First-principles data

cubic Mg₃HgTe₄ (space group No. 215), at a pressure of 8 GPa / PBEsol+D3 / average volume per atom: 28.9 Å³ per atom